Calculated properties

1. hydroxylated (101) face of α-cristobalite (SiO2) bearing 4.9 Q³ silanols per nm², etch step (*O)3SiCl + H2O(g) → (*O)2SiCl(OH) + *OH (H2O breaking the Si-O back bond), 1.63 nm² cell: r2SCAN+rVV10 (remark: not checked against measurements) E_ads of the reactant (negative if bound) -0.76 eV